Calculated properties

* NbY (Pm-3m, no. 221): r2SCAN mean Fermi velocity 3.672 10⁵ m/s, energy relative to the P-6m2 structure 151.7 meV/atom
* InSScSi (P3m1, no. 156): r²SCAN+rVV10 mean Fermi velocity 2.607 10⁵ m/s
* PtTe2 (P-3m1, no. 164): rev-vdW-DF2 (remark: doubtful) mean Fermi velocity 5.267 10⁵ m/s
* α-Co (P63/mmc, no. 194): r2SCAN (remark: doubtful) mean Fermi velocity 3.610 10⁵ m/s
* Ag2InSn (P4/mmm, no. 123), +3% (001) biaxial strain: PBE+SOC (remark: doubtful) mean Fermi velocity 10.35 10⁵ m/s
* GeNiPtSi (P4mm, no. 99): r2SCAN mean Fermi velocity 6.864 10⁵ m/s
* GeTi (P63/mmc, no. 194): RPBE (remark: doubtful) mean Fermi velocity 2.961 10⁵ m/s
* CoFe (Pm-3m, no. 221), at the lattice parameters of FePd: PBE mean Fermi velocity 4.643 10⁵ m/s, largest spin moment on one atom 2.968 μB; vs observed: unstrained CoFe (CuZn type, Pm-3m): ordered moment = 3 μB (for Fe, ordered state)
* Cd (R-3m, no. 166): PBE+D3 (remark: doubtful) mean Fermi velocity 15.29 10⁵ m/s
* AlB2-type CaSi2 (P6/mmm): revPBE (remark: doubtful) mean Fermi velocity 6.647 10⁵ m/s
* PbSiCSn (Pmm2): rev-vdW-DF2 (remark: doubtful) mean Fermi velocity 7.413 10⁵ m/s
* S2Ti (P-3m1, no. 164), +2.4% uniaxial deformation along [1-100]: LDA mean Fermi velocity 3.658 10⁵ m/s, energy relative to the unstrained cell 4.671 meV/atom, uniaxial stress, positive in tension 3.598 GPa
* CoO2Zn (P3m1, no. 156): PBE (remark: not the ground state) mean Fermi velocity 0.996 10⁵ m/s, largest spin moment on one atom 2.384 μB
* NiAs-type CrSb, under an applied pressure of 2.5 GPa: LDA (remark: doubtful) mean Fermi velocity 3.373 10⁵ m/s
* HfN (Fm-3m), on the lattice of NbN: PBE (remark: doubtful) mean Fermi velocity 11.44 10⁵ m/s
* Si2TiV (Cmmm, no. 65): PBEsol (remark: doubtful) mean Fermi velocity 3.316 10⁵ m/s